Computed values

When ordered Sc0.6Ga0.4N (space group I4/mmm) (at the lattice parameters of Sc3In2N5) is calculated with GGA-PBE, the calculated energy gap is 0.26 eV.